DFT results

## SrGa₂ in P6/mmm, no. 191, ε_[11̄00] = -3%, uniaxial
PET-MAD-S 1.6 (machine-learned potential) results
volume: 25 Å³/atom